crystal  symmetry  method  E_f [eV per atom]
PtPd2CoSe6  R-3  r²SCAN  -0.26
Cd2Re3Mn3Ge4  Cmmm  r2SCAN+rVV10  0.16